trigonal BaMnO6W (P312) was studied in r2SCAN+rVV10, where its max. atomic spin moment ms equals 2.643 Bohr magnetons.
Within HSE06, Sr6Ru3O14 (P3) (remark: not the ground state) is found to have a max. atomic spin moment ms of 2.115 Bohr magnetons.
Within PBEsol, the (100) surface of UIr2Ge2 (P4/nmm) (8.3 Å film) (remark: not the ground state; doubtful: the result may have an error that comes from the set-up or the analysis) is found to have a max. atomic spin moment ms of 1.661 Bohr magnetons.
Within DD-RSH-CAM, Sb substituting for S (site 2 of 6) in ZrSnPtS6 (P3m1) (1 in 24) is found to have a max. atomic spin moment ms of 0.359 Bohr magnetons.